First-principles data

Calculations on the B–F pair (neutral atoms, isolated) (most stable electronic state found, E = 0 for the dissociated atoms) with scalar-relativistic Hartree-Fock (remark: not checked against measurements) yield a two-body interaction energy at 0.25 Å separation of 703.8 eV, a two-body interaction energy at 0.3 Å separation of 481.3 eV, a two-body interaction energy at 0.35 Å separation of 349.4 eV, a two-body interaction energy at 0.4 Å separation of 262.5 eV, a two-body interaction energy at 0.45 Å separation of 195.9 eV and a two-body interaction energy at 0.5 Å separation of 142.0 eV.
Calculations on the Ca–Sc pair (neutral atoms, isolated) (most stable electronic state found, E = 0 for the dissociated atoms) with scalar-relativistic Hartree-Fock (remark: not checked against measurements) yield a two-body interaction energy at 1.1 Å separation of 64.97 eV, a two-body interaction energy at 1.2 Å separation of 46.26 eV, a two-body interaction energy at 1.3 Å separation of 33.45 eV, a two-body interaction energy at 1.4 Å separation of 24.11 eV, a two-body interaction energy at 1.5 Å separation of 17.50 eV and a two-body interaction energy at 1.6 Å separation of 12.87 eV.
Calculations on an isolated pair of neutral Cu and Br atoms (lowest electronic state found, relative to the separate atoms) with scalar-relativistic ωB97M-V (remark: not checked against measurements) yield a two-body interaction energy at 1.2 Å separation of 37.39 eV, a two-body interaction energy at 1.3 Å separation of 22.38 eV, a two-body interaction energy at 1.4 Å separation of 12.72 eV, a two-body interaction energy at 1.5 Å separation of 6.463 eV, a two-body interaction energy at 1.6 Å separation of 2.424 eV and a two-body interaction energy at 1.8 Å separation of -1.733 eV.
Calculations on the Ti–Zr pair (neutral atoms, isolated) (most stable electronic state found, E = 0 for the dissociated atoms) with scalar-relativistic Hartree-Fock (remark: not checked against measurements) yield a two-body interaction energy at 2 Å separation of 3.140 eV.
With scalar-relativistic PBE0, we obtain for the Se–Nb pair (neutral atoms, isolated) (most stable electronic state found, E = 0 for the dissociated atoms) (remark: not checked against measurements) a two-body interaction energy at 0.3 Å separation of 8798.4 eV, a two-body interaction energy at 0.35 Å separation of 5900.9 eV, a two-body interaction energy at 0.4 Å separation of 4091.4 eV, a two-body interaction energy at 0.45 Å separation of 2959.3 eV, a two-body interaction energy at 0.5 Å separation of 2172.8 eV and a two-body interaction energy at 0.6 Å separation of 1149.8 eV.
Calculations on the C–Xe pair (neutral atoms, isolated) (most stable electronic state found, E = 0 for the dissociated atoms) with scalar-relativistic MP2 (remark: not checked against measurements) yield a two-body interaction energy at 1.6 Å separation of 4.882 eV, a two-body interaction energy at 1.8 Å separation of 1.907 eV, a two-body interaction energy at 2 Å separation of 0.706 eV, a two-body interaction energy at 2.2 Å separation of 0.230 eV and a two-body interaction energy at 2.4 Å separation of 0.040 eV.
Calculations on the Be–Mn pair (neutral atoms, isolated) (most stable electronic state found, E = 0 for the dissociated atoms) with scalar-relativistic r2SCAN (remark: not checked against measurements) yield a two-body interaction energy at 0.8 Å separation of 47.65 eV, a two-body interaction energy at 0.9 Å separation of 28.33 eV, a two-body interaction energy at 1 Å separation of 17.40 eV, a two-body interaction energy at 1.1 Å separation of 11.11 eV, a two-body interaction energy at 1.2 Å separation of 7.329 eV and a two-body interaction energy at 1.3 Å separation of 4.909 eV.
Calculations on the F–Mo pair (neutral atoms, isolated) (most stable electronic state found, E = 0 for the dissociated atoms) with scalar-relativistic MP2 (remark: not checked against measurements) yield a two-body interaction energy at 0.7 Å separation of 233.7 eV, a two-body interaction energy at 0.8 Å separation of 131.6 eV, a two-body interaction energy at 0.9 Å separation of 76.41 eV, a two-body interaction energy at 1 Å separation of 45.20 eV, a two-body interaction energy at 1.1 Å separation of 26.38 eV and a two-body interaction energy at 1.2 Å separation of 14.37 eV.
With scalar-relativistic PBE0, we obtain for the Cd–Bi pair (neutral atoms, isolated) (most stable electronic state found, E = 0 for the dissociated atoms) (remark: not checked against measurements) a two-body interaction energy at 0.9 Å separation of 544.1 eV, a two-body interaction energy at 1 Å separation of 348.2 eV and a two-body interaction energy at 1.1 Å separation of 225.1 eV.
With scalar-relativistic LDA, we obtain for an isolated pair of neutral P and Sb atoms (lowest electronic state found, relative to the separate atoms) (remark: not checked against measurements; the basis may hold a barely bound electron too tightly) a two-body interaction energy at 0.4 Å separation of 2620.8 eV.
Calculations on the Li–Cr pair (neutral atoms, isolated) (most stable electronic state found, E = 0 for the dissociated atoms) with scalar-relativistic MP2 (remark: not checked against measurements) yield a two-body interaction energy at 0.07 Å separation of 9107.5 eV, a two-body interaction energy at 0.1 Å separation of 5381.3 eV, a two-body interaction energy at 0.125 Å separation of 3791.2 eV, a two-body interaction energy at 0.15 Å separation of 2809.2 eV, a two-body interaction energy at 0.2 Å separation of 1679.4 eV and a two-body interaction energy at 0.25 Å separation of 1064.1 eV.
Calculations on an isolated pair of neutral Na and Pb atoms (lowest electronic state found, relative to the separate atoms) with scalar-relativistic ωB97M-V (remark: not checked against measurements; lacks spin-orbit coupling, which matters here) yield a two-body interaction energy at 1.5 Å separation of 15.66 eV, a two-body interaction energy at 1.6 Å separation of 10.79 eV, a two-body interaction energy at 1.8 Å separation of 5.024 eV, a two-body interaction energy at 2 Å separation of 2.033 eV, a two-body interaction energy at 2.2 Å separation of 0.432 eV and a two-body interaction energy at 2.4 Å separation of -0.405 eV.
With scalar-relativistic r2SCAN, we obtain for the H–Br pair (neutral atoms, isolated) (most stable electronic state found, E = 0 for the dissociated atoms) (remark: not checked against measurements) a two-body interaction energy at 0.05 Å separation of 6785.5 eV, a two-body interaction energy at 0.07 Å separation of 4251.7 eV, a two-body interaction energy at 0.1 Å separation of 2495.0 eV, a two-body interaction energy at 0.125 Å separation of 1740.7 eV, a two-body interaction energy at 0.15 Å separation of 1267.3 eV and a two-body interaction energy at 0.2 Å separation of 725.2 eV.
With scalar-relativistic r2SCAN, we obtain for the La–Ir pair (neutral atoms, isolated) (most stable electronic state found, E = 0 for the dissociated atoms) (remark: not checked against measurements) a two-body interaction energy at 0.4 Å separation of 9053.9 eV, a two-body interaction energy at 0.45 Å separation of 6309.3 eV, a two-body interaction energy at 0.5 Å separation of 4547.1 eV, a two-body interaction energy at 0.6 Å separation of 2504.6 eV, a two-body interaction energy at 0.7 Å separation of 1430.6 eV and a two-body interaction energy at 0.8 Å separation of 852.7 eV.
With scalar-relativistic r2SCAN, we obtain for the Nb–Os pair (neutral atoms, isolated) (most stable electronic state found, E = 0 for the dissociated atoms) (remark: not checked against measurements) a two-body interaction energy at 0.8 Å separation of 635.7 eV, a two-body interaction energy at 0.9 Å separation of 375.4 eV and a two-body interaction energy at 1 Å separation of 222.6 eV.
With scalar-relativistic Hartree-Fock, we obtain for the Li–In pair (neutral atoms, isolated) (most stable electronic state found, E = 0 for the dissociated atoms) (remark: not checked against measurements) a two-body interaction energy at 2.4 Å separation of -0.085 eV.
Calculations on the Zn–Pb pair (neutral atoms, isolated) (most stable electronic state found, E = 0 for the dissociated atoms) with scalar-relativistic MP2 (remark: not checked against measurements; lacks spin-orbit coupling, which matters here) yield a two-body interaction energy at 1.1 Å separation of 131.1 eV, a two-body interaction energy at 1.2 Å separation of 82.75 eV, a two-body interaction energy at 1.3 Å separation of 52.68 eV, a two-body interaction energy at 1.4 Å separation of 33.75 eV, a two-body interaction energy at 1.5 Å separation of 21.67 eV and a two-body interaction energy at 1.6 Å separation of 13.88 eV.
With scalar-relativistic r2SCAN, we obtain for an isolated pair of neutral Ar and Se atoms (lowest electronic state found, relative to the separate atoms) (remark: not checked against measurements) a two-body interaction energy at 3 Å separation of 0.095 eV and a two-body interaction energy at 3.25 Å separation of 0.022 eV.
With scalar-relativistic r2SCAN, we obtain for an isolated pair of neutral Cr and Re atoms (lowest electronic state found, relative to the separate atoms) (remark: not checked against measurements; lacks spin-orbit coupling, which matters here) a two-body interaction energy at 1 Å separation of 124.1 eV, a two-body interaction energy at 1.1 Å separation of 71.68 eV, a two-body interaction energy at 1.2 Å separation of 40.55 eV, a two-body interaction energy at 1.3 Å separation of 21.91 eV, a two-body interaction energy at 1.4 Å separation of 11.05 eV and a two-body interaction energy at 1.5 Å separation of 4.980 eV.
With scalar-relativistic r2SCAN, we obtain for the Os–Pb pair (neutral atoms, isolated) (most stable electronic state found, E = 0 for the dissociated atoms) (remark: not checked against measurements) a two-body interaction energy at 1 Å separation of 363.3 eV and a two-body interaction energy at 1.1 Å separation of 232.5 eV.
Calculations on the N–Mg pair (neutral atoms, isolated) (most stable electronic state found, E = 0 for the dissociated atoms) with scalar-relativistic Hartree-Fock (remark: not checked against measurements) yield a two-body interaction energy at 0.7 Å separation of 84.22 eV, a two-body interaction energy at 0.8 Å separation of 54.80 eV, a two-body interaction energy at 0.9 Å separation of 37.46 eV, a two-body interaction energy at 1 Å separation of 26.22 eV, a two-body interaction energy at 1.1 Å separation of 18.43 eV and a two-body interaction energy at 1.2 Å separation of 13.01 eV.
With scalar-relativistic CCSD(T), we obtain for an isolated pair of neutral Cu and Rb atoms (lowest electronic state found, relative to the separate atoms) (remark: not checked against measurements) a two-body interaction energy at 0.35 Å separation of 4717.8 eV, a two-body interaction energy at 0.4 Å separation of 3281.1 eV, a two-body interaction energy at 0.45 Å separation of 2359.1 eV, a two-body interaction energy at 0.5 Å separation of 1718.4 eV, a two-body interaction energy at 0.6 Å separation of 969.7 eV and a two-body interaction energy at 0.7 Å separation of 548.6 eV.
With scalar-relativistic Hartree-Fock, we obtain for the He–Re pair (neutral atoms, isolated) (most stable electronic state found, E = 0 for the dissociated atoms) (remark: not checked against measurements; lacks spin-orbit coupling, which matters here) a two-body interaction energy at 0.6 Å separation of 145.9 eV, a two-body interaction energy at 0.7 Å separation of 87.43 eV, a two-body interaction energy at 0.8 Å separation of 54.59 eV, a two-body interaction energy at 0.9 Å separation of 34.96 eV, a two-body interaction energy at 1 Å separation of 22.78 eV and a two-body interaction energy at 1.1 Å separation of 15.15 eV.
With scalar-relativistic LDA, we obtain for the He–B pair (neutral atoms, isolated) (most stable electronic state found, E = 0 for the dissociated atoms) (remark: not checked against measurements) a two-body interaction energy at 0.6 Å separation of 23.26 eV, a two-body interaction energy at 0.7 Å separation of 13.19 eV, a two-body interaction energy at 0.8 Å separation of 7.864 eV, a two-body interaction energy at 0.9 Å separation of 5.053 eV, a two-body interaction energy at 1 Å separation of 3.345 eV and a two-body interaction energy at 1.1 Å separation of 2.333 eV.
Calculations on the Pd–Cs pair (neutral atoms, isolated) (most stable electronic state found, E = 0 for the dissociated atoms) with scalar-relativistic Hartree-Fock (remark: not checked against measurements) yield a two-body interaction energy at 1.4 Å separation of 47.47 eV, a two-body interaction energy at 1.5 Å separation of 30.65 eV, a two-body interaction energy at 1.6 Å separation of 19.73 eV, a two-body interaction energy at 1.8 Å separation of 7.952 eV, a two-body interaction energy at 2 Å separation of 3.069 eV and a two-body interaction energy at 2.2 Å separation of 1.144 eV.
With scalar-relativistic r2SCAN, we obtain for the Ni–Rh pair (neutral atoms, isolated) (most stable electronic state found, E = 0 for the dissociated atoms) (remark: not checked against measurements) a two-body interaction energy at 0.3 Å separation of 8029.4 eV, a two-body interaction energy at 0.35 Å separation of 5393.4 eV, a two-body interaction energy at 0.4 Å separation of 3736.0 eV, a two-body interaction energy at 0.45 Å separation of 2671.5 eV, a two-body interaction energy at 0.5 Å separation of 1961.7 eV and a two-body interaction energy at 0.6 Å separation of 1031.1 eV.
Calculations on the I–Os pair (neutral atoms, isolated) (most stable electronic state found, E = 0 for the dissociated atoms) with scalar-relativistic LDA (remark: not checked against measurements) yield a two-body interaction energy at 0.9 Å separation of 497.9 eV, a two-body interaction energy at 1 Å separation of 315.3 eV and a two-body interaction energy at 1.1 Å separation of 202.1 eV.
Calculations on an isolated pair of neutral Y and Hg atoms (lowest electronic state found, relative to the separate atoms) with scalar-relativistic LDA (remark: not checked against measurements) yield a two-body interaction energy at 2.4 Å separation of 0.352 eV, a two-body interaction energy at 2.6 Å separation of -0.285 eV, a two-body interaction energy at 2.8 Å separation of -0.529 eV and a two-body interaction energy at 3 Å separation of -0.578 eV.
Calculations on an isolated pair of neutral Zr and La atoms (lowest electronic state found, relative to the separate atoms) with scalar-relativistic Hartree-Fock (remark: not checked against measurements) yield a two-body interaction energy at 1.4 Å separation of 57.90 eV, a two-body interaction energy at 1.5 Å separation of 38.93 eV, a two-body interaction energy at 1.6 Å separation of 26.13 eV, a two-body interaction energy at 1.8 Å separation of 11.49 eV, a two-body interaction energy at 2 Å separation of 4.623 eV and a two-body interaction energy at 2.2 Å separation of 1.757 eV.
Calculations on an isolated pair of neutral Rh and I atoms (lowest electronic state found, relative to the separate atoms) with scalar-relativistic PBE0 (remark: not checked against measurements) yield a two-body interaction energy at 1.4 Å separation of 44.84 eV, a two-body interaction energy at 1.5 Å separation of 27.78 eV, a two-body interaction energy at 1.6 Å separation of 16.73 eV, a two-body interaction energy at 1.8 Å separation of 4.860 eV, a two-body interaction energy at 2 Å separation of -0.095 eV and a two-body interaction energy at 2.2 Å separation of -2.050 eV.
With scalar-relativistic LDA, we obtain for the Rb–Re pair (neutral atoms, isolated) (most stable electronic state found, E = 0 for the dissociated atoms) (remark: not checked against measurements; lacks spin-orbit coupling, which matters here) a two-body interaction energy at 3 Å separation of -0.832 eV.
Calculations on the K–Rb pair (neutral atoms, isolated) (most stable electronic state found, E = 0 for the dissociated atoms) with scalar-relativistic MP2 (remark: not checked against measurements) yield a two-body interaction energy at 1.5 Å separation of 27.38 eV, a two-body interaction energy at 1.6 Å separation of 19.98 eV, a two-body interaction energy at 1.8 Å separation of 10.59 eV, a two-body interaction energy at 2 Å separation of 5.588 eV, a two-body interaction energy at 2.2 Å separation of 2.969 eV and a two-body interaction energy at 2.4 Å separation of 1.596 eV.